Calculated properties

Ir (Fm-3m), S trapped at a vacancy, S next to 8 Ir by DFT (r2SCAN) => smallest ħω of the three localized S modes in a rigid host lattice 26 meV, intermediate ħω of the three localized S modes in a rigid host lattice 26 meV, highest vibrational mode energy ħω of S (host atoms fixed) 36 meV
titanium nitride (Fm-3m, No. 225), one S atom captured by the Ti monovacancy, S next to 2 N by DFT (r2SCAN) => smallest ħω of the three localized S modes in a rigid host lattice 36 meV, intermediate ħω of the three localized S modes in a rigid host lattice 42 meV, highest vibrational mode energy ħω of S (host atoms fixed) 57 meV
rhodium (Fm-3m, No. 225), S bound to a monovacancy, S next to 8 Rh by DFT (r2SCAN) => smallest ħω of the three localized S modes in a rigid host lattice 20 meV, intermediate ħω of the three localized S modes in a rigid host lattice 20 meV, highest vibrational mode energy ħω of S (host atoms fixed) 26 meV